Ga2SeTe2 (Cc) | DFT-r2SCAN | V/N 30.3 A^3/atom
monoclinic ordered BaSi0.5Ge0.5O3 (P2_1, No. 4) | DFT-r2SCAN | V/N 16.7 A^3/atom
orthorhombic ordered Cd0.25Zn0.25Hg0.5S0.25Te0.75 (Amm2, No. 38), -0.8% biaxial strain parallel to (001) | PET-OMat-S (machine-learned potential) | V/N 32.0 A^3/atom
monoclinic Pt2InF8 (C2/m, No. 12) | DFT-r2SCAN | V/N 15.2 A^3/atom
orthorhombic FePd (Fddd, No. 70) | DFT-HSE06 (remark: doubtful: this method may have relaxed the cell to another structure than the given one) | V/N 14.5 A^3/atom
rhombohedral Ni2PtAg3Bi6 (R-3, No. 148), +0.5% biaxial strain parallel to (0001) | r2SCAN+SOC | V/N 23.4 A^3/atom
Pd5InGe (P4/mmm) | optB88-vdW | V/N 16.5 A^3/atom
orthorhombic IrAsTe (Pmn2_1, No. 31), +1% biaxial strain parallel to (100) | DFT-HSE06 | V/N 20.6 A^3/atom
Sc2InAlN4 (Cmmm), -3% biaxial strain in the (100) plane | DFT-PBEsol | V/N 10.4 A^3/atom
tetragonal MnFeS2 (P-4m2, No. 115) | rVV10 (remark: doubtful) | V/N 18.0 A^3/atom
cubic ZrCu2Ga (Fm-3m, No. 225), under uniaxial strain of -1.5% in the [111] direction | r2SCAN+rVV10+SOC | V/N 14.5 A^3/atom
monoclinic Sr2CaPbTe4 (P2/m, No. 10), under uniaxial strain of +1.5% in the [001] direction | BEEF-vdW | V/N 37.3 A^3/atom